At the DFT (PBEsol) level, ordered HfAs0.5P0.5 [R3m] shows a formation energy of -1.23 eV/atom.

At the DFT (PBEsol) level, SrScAgTe3 (strontium scandium silver telluride) [Cmcm] shows a formation energy of -1.10 eV/atom.

At the r2SCAN+D3(BJ) level, Li2TlPO4 [I-42m] shows a formation energy of -2.14 eV/atom.

At the WC level, ordered Zr0.25Hf0.75N [I4/mmm] (remark: doubtful: it includes the strain energy of another functional's geometry) shows a formation energy of -2.15 eV/atom.